InP (F-43m), Ge substituting for In at the P core of a 90° Shockley partial, Burgers vector 1/6⟨112⟩, line along ⟨110⟩, glide plane (111), core structure: glide set, with the double-period reconstruction, one defect per 16.7 Å of line
functional: dielectric-dependent r2SCAN hybrid on r2SCAN geometries
remark: the same calculation in r2SCAN missed its lab check in Si; includes the potential of a charged line, which depends on the cell
defect–dislocation interaction energy at defect charge q = +1, with attraction counted as positive: 0.18 eV

C (Fd-3m), lithium interstitial at the 90° Shockley partial, Burgers vector 1/6⟨112⟩, line along ⟨110⟩, glide plane (111), core structure: glide set, with the double-period reconstruction, one defect per 10.1 Å of line
functional: dielectric-dependent r2SCAN hybrid on r2SCAN geometries
remark: the same calculation in r2SCAN missed its lab check in Si
defect–dislocation interaction energy at defect charge q = +1, with attraction counted as positive: 2.44 eV

Al (Fm-3m), Re on Al's site at the 1/2⟨110⟩ 60° dislocation, Burgers vector 1/2⟨110⟩, line along ⟨110⟩, glide plane (111), one defect per 8.5 Å of line
functional: r2SCAN on PBEsol geometries
remark: this method missed its lab check
defect–dislocation interaction energy, with attraction counted as positive: 0.08 eV

Si (Fd-3m), Zr on Si's site at the 30° Shockley partial, Burgers vector 1/6⟨112⟩, line along ⟨110⟩, glide plane (111), core structure: glide set, with its core atoms paired along the line, one defect per 15.4 Å of line
functional: r2SCAN
remark: this method missed its lab check
defect–dislocation interaction energy at defect charge q = 0, with attraction counted as positive: 1.14 eV

Mo (Im-3m), P replacing Mo at a ⟨100⟩ dislocation of edge character, b = ⟨100⟩, line direction ⟨011⟩, slip plane (011), defect spacing of 8.9 Å along the line
functional: r2SCAN on PBEsol geometries
remark: this method missed its lab check in other metals
defect–dislocation interaction energy, with attraction counted as positive: 2.77 eV

AlAs (F-43m), substitutional B on the Al site at the As-core undissociated 60° dislocation, Burgers vector 1/2⟨110⟩, line along ⟨110⟩, glide plane (111), core structure: glide set, with a 5/7 ring and a single period, one defect per 16.1 Å of line
functional: dielectric-dependent r2SCAN hybrid on r2SCAN geometries
remark: the same calculation in r2SCAN missed its lab check in Si
defect–dislocation interaction energy at defect charge q = 0, with attraction counted as positive: 0.64 eV

CSi (P6₃mc), Sn_Si at a 90° Si-core Shockley partial on the (0001) basal plane, 4H polytype, Burgers vector 1/3⟨1-100⟩, line along ⟨11-20⟩, glide plane (0001), core structure: glide set, with the single-period reconstruction, one defect per 12.3 Å of line
functional: HSE06 on r2SCAN geometries
remark: the same calculation in r2SCAN missed its lab check in Si
defect–dislocation binding energy at EF = EV + 0.76 eV, positive for attraction: 0.79 eV
defect–dislocation binding energy at EF = EV + 2.61 eV, positive for attraction: 0.79 eV

AlN (P6₃mc), interstitial O atom at an edge-type threading dislocation (a-type), Burgers vector 1/3⟨11-20⟩, line along [0001], glide plane (1-100), core structure: 4 ring, one defect per 10.0 Å of line
functional: HSE06 on r2SCAN geometries
remark: the same calculation in r2SCAN missed its lab check in Si; the clean core has a lower form, which was corrected for; the core shifts or is rebuilt, so it depends on the defects' spacing
defect–dislocation binding energy at EF = EV + 0.5 eV, positive for attraction: 3.50 eV
defect–dislocation binding energy at EF = EV + 3.72 eV, positive for attraction: 4.90 eV

AsGa (F-43m), substitutional Sn on the Ga site at the As-core undissociated 60° dislocation, Burgers vector 1/2⟨110⟩, line along ⟨110⟩, glide plane (111), core structure: glide set, with a 5/7 ring and a single period, one defect per 16.0 Å of line
functional: HSE06 on r2SCAN geometries
remark: the same calculation in r2SCAN missed its lab check in Si; includes the potential of a charged line, which depends on the cell
defect–dislocation binding energy at EF = EV + 0.17 eV, positive for attraction: 0.25 eV
defect–dislocation binding energy at EF = EV + 1.08 eV, positive for attraction: 0.30 eV

GaSb (F-43m), interstitial O at the Ga core of the 90° Shockley partial, Burgers vector 1/6⟨112⟩, line along ⟨110⟩, glide plane (111), core structure: glide set, with the double-period reconstruction, one defect per 17.3 Å of line
functional: HSE06 on r2SCAN geometries
remark: the same calculation in r2SCAN missed its lab check in Si; an electronic state is unsure
defect–dislocation interaction energy at defect charge q = 0, with attraction counted as positive: 1.08 eV

GaP (F-43m), C dopant on the P sublattice at the Ga-core Lomer dislocation (pure edge), Burgers vector 1/2⟨110⟩, line along ⟨110⟩, glide plane (001), core structure: 5/7 ring, one defect per 15.4 Å of line
functional: HSE06 on r2SCAN geometries
remark: the same calculation in r2SCAN missed its lab check in Si; includes the potential of a charged line, which depends on the cell; the crystal between the cell's cores is strongly sheared
defect–dislocation interaction energy at defect charge q = -1, with attraction counted as positive: 0.21 eV

Ge (Fd-3m), substitutional Pb on the Ge site at the 30° Shockley partial dislocation, Burgers vector 1/6⟨112⟩, line along ⟨110⟩, glide plane (111), core structure: glide set, with its core atoms paired along the line, one defect per 16.1 Å of line
functional: r2SCAN
remark: this method missed its lab check in Si
defect–dislocation interaction energy at defect charge q = 0, with attraction counted as positive: 0.34 eV

SeZn (F-43m), Fe substituting for Zn at the Se core of a 30° Shockley partial, dislocation with b = 1/6⟨112⟩ and u = ⟨110⟩ on the (111) slip plane, lowest-energy core found, one defect per 16.0 Å of dislocation
functional: r2SCAN
remark: this method missed its lab check in Si
defect–dislocation binding energy at EF = EV + 0.59 eV, positive for attraction: 0.65 eV
defect–dislocation binding energy at EF = EV + 1.77 eV, positive for attraction: 0.15 eV

Pt (Fm-3m), substitutional Ge (Pt site) at the 1/2⟨110⟩ dislocation of 60° character, b = 1/2⟨110⟩, line direction ⟨110⟩, slip plane (111), defect spacing of 8.3 Å along the line
functional: PBEsol
remark: the same calculation in r2SCAN missed its lab check in other metals
defect–dislocation interaction energy, with attraction counted as positive: 0.58 eV

BP (F-43m), substitutional Mn on the B site at the B-core 30° Shockley partial, Burgers vector 1/6⟨112⟩, line along ⟨110⟩, glide plane (111), core structure: glide set, with its core atoms paired along the line, one defect per 12.8 Å of line
functional: HSE06 on r2SCAN geometries
remark: the same calculation in r2SCAN missed its lab check in Si
defect–dislocation binding energy at EF = EV + 0.16 eV, positive for attraction: 2.38 eV
defect–dislocation binding energy at EF = EV + 1.69 eV, positive for attraction: 1.09 eV

OZn (P6₃mc), Zn vacancy at the perfect basal screw dislocation, Burgers vector 1/3⟨11-20⟩, line along ⟨11-20⟩, core structure: shuffle set, in the middle of a six-membered ring, one defect per 12.9 Å of line
functional: HSE06 on r2SCAN geometries
remark: the same calculation in r2SCAN missed its lab check in Si
defect–dislocation binding energy at EF = EV + 0.03 eV, positive for attraction: 1.22 eV
defect–dislocation binding energy at EF = EV + 2.46 eV, positive for attraction: 1.00 eV

SZn (F-43m), Mg substituting for Zn at the S core of a 30° Shockley partial, Burgers vector 1/6⟨112⟩, line along ⟨110⟩, glide plane (111), core structure: glide set, unreconstructed, one defect per 15.2 Å of line
functional: HSE06 on r2SCAN geometries
remark: the same calculation in r2SCAN missed its lab check in Si
defect–dislocation binding energy at EF = EV + 1.42 eV, positive for attraction: 0.28 eV
defect–dislocation binding energy at EF = EV + 3.14 eV, positive for attraction: 0.22 eV